First-principles data

Within r2SCAN+rVV10, MgCp2 adsorbed on bare monoclinic ZrO2(-111) (coverage 0.75 per nm², intact) (remark: partly dissociated, with a bond stretched by over 18%) is found to have a shortest interfacial C-Zr bond, adsorbate C to substrate Zr of 2.58 Å, a shortest interfacial Mg-O bond, adsorbate Mg to substrate O of 1.99 Å, a maximum adsorption-induced Mg–C bond length change of 1.698 Å, a largest adsorption-induced change in C-C bond length of -0.032 Å and a maximum adsorption-induced C–H bond length change of 0.012 Å.